formula; symmetry; method; result
Ag5Zn3; P4/mmm; r2SCAN; "volume-normalised absorption cross-section of a small spherical particle in water over 400–700 nm 26 μm²/μm³; volume-normalised absorption cross-section of a small spherical particle in water over 700–1350 nm 0.55 μm²/μm³"
La12Ir6Sn; Im-3; r2SCAN; "interband part of Im ε(ω) at a photon energy of 3 eV 12; interband part of Im ε(ω) at a photon energy of 5 eV 7.6"
AmCrEuO6Sn; F-43m; r²SCAN+U; "O NQCC (absolute value) 3.39 MHz; position of the highest-frequency peak in the oxygen NQR spectrum 1.01 MHz"
C4H6O6; P-1; r²SCAN+rVV10; "effective electron mass at 4° to the [011] direction 0.85 m0; me* at 6° from a 8.3 m0; effective electron mass at 25° to the [01−1] direction 29 m0"